DFT results

formula	system	theory	remark	Ge 3d5/2 binding energy (referenced to the vacuum level of the adsorbate-free surface, calibrated to one measured line) [eV]	ΔBE(Ge 3d5/2) vs. the substrate peak [eV]
clean Si₀.₅Ge₀.₅(100)-p(2×2) with buckled dimers	surface Ge atom (bonded to 2 Si and Ge, and to F of the adsorbate; 0.5 Å below the adsorbate-free surface's top heavy atom) beside reacted SF6 (split into F3S (on Ge), F (on Ge) and 2 × F (on Si)), at a coverage of 0.82/nm²	HSE06 ΔSCF on r²SCAN+rVV10 geometries	its lab check passed, but had no case like this; one random arrangement of the alloy; a 3p hole stands in for the 3d one; other products may be lower	34.69	0.75